We ran phonons alone in r²SCAN, at 300 K on LiBa2Rh (R3m) and found that its conduction-electron mean free path at 300 K calculated with r2SCAN plus any correction for spin-orbit interaction is 9.9 nm and its r2SCAN electron-phonon resistivity at 300 K, SOC-corrected where applicable is 51.60 micro-ohm cm.
When Rh3Te2 (Cmcm, no. 63) is calculated with the Boltzmann equation for a metal (on r²SCAN's electron-phonon coupling, with PBEsol's spin-orbit correction), the conduction-electron mean free path at 300 K calculated with r2SCAN plus any correction for spin-orbit interaction is 3.5 nm, the r2SCAN electron-phonon resistivity at 300 K, SOC-corrected where applicable is 56.56 micro-ohm cm, the 300 K resistivity of 8-nm-wide square nanowires from r2SCAN, corrected for spin-orbit interaction where applicable is 44.0 micro-ohm cm, the τ_Drude(300 K) is 6.91 fs, the resistivity anisotropy ρ_max/ρ_min (r2SCAN, with any spin-orbit correction) is 2.69 and the phonon-limited resistivity at 300 K along the most conductive direction (r2SCAN, with any spin-orbit correction) is 33.09 micro-ohm cm.
We ran phonons alone in r²SCAN, at 300 K on Zr4N3 (C2/m, no. 12) and found that its conduction-electron mean free path at 300 K calculated with r2SCAN plus any correction for spin-orbit interaction is 5.6 nm and its phonon contribution to the electrical resistivity at 300 K is 29.99 micro-ohm cm.
When Sc2TaC2 (C2/c) is calculated with the Boltzmann equation for a metal (on r²SCAN's electron-phonon coupling, with PBEsol's spin-orbit correction), the conduction-electron mean free path at 300 K calculated with r2SCAN plus any correction for spin-orbit interaction is 9.2 nm, the r2SCAN electron-phonon resistivity at 300 K, SOC-corrected where applicable is 28.61 micro-ohm cm, the 300 K resistivity of 8-nm-wide square nanowires from r2SCAN, corrected for spin-orbit interaction where applicable is 53.3 micro-ohm cm, the τ_Drude (300 K, r2SCAN, SOC-corrected where applicable) is 23.1 fs, the electrical resistivity anisotropy ratio (max/min) is 2.38 and the ρph(300 K) along the most conductive axis is 19.31 micro-ohm cm.
We ran phonons alone in r²SCAN, at 300 K on KNb7O9 (P4/mmm, no. 123) and found that its conduction-electron mean free path at 300 K calculated with r2SCAN plus any correction for spin-orbit interaction is 7.3 nm and its phonon contribution to the electrical resistivity at 300 K is 41.20 micro-ohm cm.
We ran the Boltzmann equation for a metal (on r²SCAN's electron-phonon coupling, with PBEsol's spin-orbit correction) on TiTa5C4 (C2/m, no. 12) and found that its conduction-electron mean free path at 300 K calculated with r2SCAN plus any correction for spin-orbit interaction is 6.9 nm, its r2SCAN electron-phonon resistivity at 300 K, SOC-corrected where applicable is 36.20 micro-ohm cm, its 300 K resistivity of 8-nm-wide square nanowires from r2SCAN, corrected for spin-orbit interaction where applicable is 42.3 micro-ohm cm, its τ_Drude (300 K, r2SCAN, SOC-corrected where applicable) is 14.9 fs, its resistivity anisotropy ρ_max/ρ_min (r2SCAN, with any spin-orbit correction) is 3.38 and its phonon-limited resistivity at 300 K along the most conductive direction (r2SCAN, with any spin-orbit correction) is 24.69 micro-ohm cm.
We ran phonons alone in r²SCAN, at 300 K on Ni5Zn2Ge (I4/mmm, no. 139) and found that its conduction-electron mean free path at 300 K calculated with r2SCAN plus any correction for spin-orbit interaction is 7.8 nm and its r2SCAN electron-phonon resistivity at 300 K, SOC-corrected where applicable is 13.39 micro-ohm cm.
We ran phonons alone in r²SCAN, at 300 K on Sc5Se6 (C2/m) and found that its conduction-electron mean free path at 300 K calculated with r2SCAN plus any correction for spin-orbit interaction is 5.5 nm and its r2SCAN electron-phonon resistivity at 300 K, SOC-corrected where applicable is 37.45 micro-ohm cm.
We ran the Boltzmann equation for a metal (on r²SCAN's electron-phonon coupling, with PBEsol's spin-orbit correction) on HfNbC2 (R-3m, no. 166) and found that its conduction-electron mean free path at 300 K calculated with r2SCAN plus any correction for spin-orbit interaction is 5.1 nm, its r2SCAN electron-phonon resistivity at 300 K, SOC-corrected where applicable is 21.56 micro-ohm cm, its 300 K resistivity of 8-nm-wide square nanowires from r2SCAN, corrected for spin-orbit interaction where applicable is 34.6 micro-ohm cm, its τ_Drude (300 K, r2SCAN, SOC-corrected where applicable) is 6.7 fs, its resistivity anisotropy ρ_max/ρ_min (r2SCAN, with any spin-orbit correction) is 1.14 and its phonon-limited resistivity at 300 K along the most conductive direction (r2SCAN, with any spin-orbit correction) is 19.77 micro-ohm cm.
When Ca2LaSi4 (Immm) is calculated with phonons alone in r²SCAN, at 300 K, the conduction-electron mean free path at 300 K calculated with r2SCAN plus any correction for spin-orbit interaction is 6.1 nm and the phonon contribution to the electrical resistivity at 300 K is 39.93 micro-ohm cm.
When Tm5Al2O2 (Imma, no. 74) is calculated with phonons alone in r²SCAN, at 300 K, the conduction-electron mean free path at 300 K calculated with r2SCAN plus any correction for spin-orbit interaction is 3.4 nm and the phonon contribution to the electrical resistivity at 300 K is 100.35 micro-ohm cm.
When Mo2C (P-31m) is calculated with phonons alone in r²SCAN, at 300 K, the conduction-electron mean free path at 300 K calculated with r2SCAN plus any correction for spin-orbit interaction is 2.3 nm and the phonon contribution to the electrical resistivity at 300 K is 48.68 micro-ohm cm. As measured, Mo2C (hexagonal, P63/mmc) has a resistivity of 57 μΩ cm.